{"compound": "C2H5N3S2", "space_group": "P21", "method": "r²SCAN+rVV10", "electron density-of-states effective mass [m_0]": 7.2, "conduction band effective density of states N_c at 300 K [cm⁻³]": 4.8e+20, "CB1–CB2 separation [eV]": 0.00, "hole effective mass [m_0]": 5.3, "hole DOS effective mass [m_0]": 5.9, "valence band effective density of states N_v at 300 K [cm⁻³]": 3.6e+20}
{"compound": "C6H5N2Cl", "space_group": "P-1, No. 2", "method": "r²SCAN+rVV10", "electron density-of-states effective mass [m_0]": 17, "conduction band effective density of states N_c at 300 K [cm⁻³]": 1.8e+21, "CB1–CB2 separation [eV]": 0.00, "hole effective mass [m_0]": 9.5, "hole DOS effective mass [m_0]": 12, "valence band effective density of states N_v at 300 K [cm⁻³]": 9.9e+20}
{"compound": "Li2PuSnBr8", "space_group": "P-1, No. 2", "method": "r²SCAN+rVV10", "electron density-of-states effective mass [m_0]": 12, "conduction band effective density of states N_c at 300 K [cm⁻³]": 9.8e+20, "ΔE to next CB (same spin) [eV]": 0.08, "hole effective mass [m_0]": 1.9, "hole DOS effective mass [m_0]": 2.4, "valence band effective density of states N_v at 300 K [cm⁻³]": 9.3e+19}
{"compound": "KMnPO4", "space_group": "P-1, No. 2", "method": "r²SCAN+U", "electron density-of-states effective mass [m_0]": 0.53, "conduction band effective density of states N_c at 300 K [cm⁻³]": 9.7e+18, "ΔE to next CB (same spin) [eV]": 1.26, "hole effective mass [m_0]": 20, "hole DOS effective mass [m_0]": 11, "valence band effective density of states N_v at 300 K [cm⁻³]": 9.2e+20}
{"compound": "TbY3V4O16", "space_group": "C222, No. 21", "method": "r²SCAN", "electron density-of-states effective mass [m_0]": 1.2, "conduction band effective density of states N_c at 300 K [cm⁻³]": 3.3e+19, "CB1–CB2 separation [eV]": 0.35, "hole effective mass [m_0]": 4.2, "hole DOS effective mass [m_0]": 6.1, "valence band effective density of states N_v at 300 K [cm⁻³]": 3.8e+20}
{"compound": "AgAs2O6", "space_group": "C2/c, No. 15", "method": "r²SCAN", "electron density-of-states effective mass [m_0]": 5.0, "conduction band effective density of states N_c at 300 K [cm⁻³]": 2.8e+20, "ΔE to next CB (same spin) [eV]": 0.03, "hole effective mass [m_0]": 3.1, "hole DOS effective mass [m_0]": 5.0, "valence band effective density of states N_v at 300 K [cm⁻³]": 2.8e+20}
{"compound": "KSnO(AsO4)", "space_group": "Pna2_1, No. 33", "method": "r²SCAN", "electron density-of-states effective mass [m_0]": 0.40, "conduction band effective density of states N_c at 300 K [cm⁻³]": 6.4e+18, "CB1–CB2 separation [eV]": 0.86, "hole effective mass [m_0]": 3.7, "hole DOS effective mass [m_0]": 5.8, "valence band effective density of states N_v at 300 K [cm⁻³]": 3.5e+20}
{"compound": "CrTiO4(SO4)", "space_group": "P1, No. 1", "method": "r²SCAN", "electron density-of-states effective mass [m_0]": 3.9, "conduction band effective density of states N_c at 300 K [cm⁻³]": 2e+20, "CB1–CB2 separation [eV]": 0.10, "hole DOS effective mass [m_0]": 20, "valence band effective density of states N_v at 300 K [cm⁻³]": 2.2e+21, "splitting of the top two valence bands [eV]": 0.04}
{"compound": "NaMgBr2Cl", "space_group": "Cmcm, No. 63", "method": "r²SCAN", "electron density-of-states effective mass [m_0]": 0.32, "conduction band effective density of states N_c at 300 K [cm⁻³]": 4.6e+18, "CB1–CB2 separation [eV]": 1.47, "hole effective mass [m_0]": 1.9, "hole DOS effective mass [m_0]": 2.9, "valence band effective density of states N_v at 300 K [cm⁻³]": 1.2e+20}
{"compound": "Rb2Hg3Te2", "space_group": "C2/m, No. 12", "method": "r²SCAN+rVV10", "electron density-of-states effective mass [m_0]": 0.31, "conduction band effective density of states N_c at 300 K [cm⁻³]": 4.3e+18, "CB1–CB2 separation [eV]": 1.28, "hole effective mass [m_0]": 1.4, "hole DOS effective mass [m_0]": 3.0, "valence band effective density of states N_v at 300 K [cm⁻³]": 1.3e+20}
{"compound": "Sr2PbF6", "space_group": "Immm, No. 71", "method": "r²SCAN", "electron density-of-states effective mass [m_0]": 1.7, "conduction band effective density of states N_c at 300 K [cm⁻³]": 5.4e+19, "CB1–CB2 separation [eV]": 0.75, "hole effective mass [m_0]": 3.4, "hole DOS effective mass [m_0]": 6.2, "valence band effective density of states N_v at 300 K [cm⁻³]": 3.8e+20}
{"compound": "TiO", "space_group": "P1, No. 1", "method": "r²SCAN+U", "electron density-of-states effective mass [m_0]": 1.1, "conduction band effective density of states N_c at 300 K [cm⁻³]": 3e+19, "ΔE to next CB (same spin) [eV]": 0.57, "separation between the spin-up and spin-down conduction band minima [eV]": 0.23, "hole effective mass [m_0]": 3.7, "hole DOS effective mass [m_0]": 2.9}